Formula, Space group, Case, Theory, Remark, Result
MoSnSe₄, -, "bromine dopant on a selenium site (next to 2 Mo and 1 Sn) in a sheet, 1/24 substitution", r²SCAN, doubtful, work function Φ 5.54 eV
PtBaSi₃, "I4mm, #107", "(100) face, film 11.0 angstroms in thickness", GAM, -, work function Φ 3.39 eV
PdPtFe₂, "P4/mmm, #123", -, GGA-PBEsol, -, isotropic aggregate V_S 2.825 km s⁻¹; Debye temperature from elastic constants 396.1 K
ScLa₂, "R32, #155", "(101̄0) face, film 3.6 angstroms in thickness", r2SCAN+SOC, doubtful: it includes the strain energy of another functional's geometry, surface energy per unit area 0.96 J/m2
Al₂In₅As₇, "I4̄m2, #119", "lead dopant on an indium site (site 1 of 3), 1/10 substitution", AM05, doubtful: it includes the strain energy of another functional's geometry, substitution energy E_sub 1.09 eV
Mg3CdSn2O6, Pm, "Cu substituting for Sn (4-fold site), 1 in 4", r²SCAN, -, lattice parameter a 6.642 Å; unit cell dimension b 4.153 Å; cell parameter along the c axis 6.680 Å; mean dopant-site bond length (CN = 4) 1.995 Å; ΔV/V (per-atom volumes) -1.207 %
Ga₄Zn₃Sr₂Ge, "P4̄m2, #115", "neutral interstitial oxygen atom, 30-atom host supercell, chemical potentials taken from the elemental phases", HSE, doubtful: it includes the strain energy of another functional's geometry, E_form -2.46 eV
PuK₂Cl₆, "C2/m, #12", "(001) face, film 12.0 angstroms in thickness", GGA-PBEsol, "doubtful: the cells may differ in a second way, such as a distortion that only some of them made, so their differences needn't come from the stated change", ionization potential (IP) 5.68 eV
GST124 (GeSb₂Te₄), "R3m, #160", -, vdW-DF-cx, -, calculated max. energy gap near E_F 0.249 eV; calculated energy separation between the highest filled and lowest empty states 0.249 eV
Y₂LaMg₉, "C2/m, #12", "neutral missing magnesium atom (site 1 of 3), cell size N_atoms = 36", optB88-vdW, -, DOS within ~0.4 eV of E_F 0.886 states/eV per atom
Mg2Rh4SnGe, P4/mmm, "neutral O interstitial, 32-atom cell", HISS, -, DOS within ~0.4 eV of E_F 0.229 states/eV per atom
Ta3Al, Cmcm, -, DFT-LDA, -, DOS within ~0.2 eV of E_F 0.527 states/eV per atom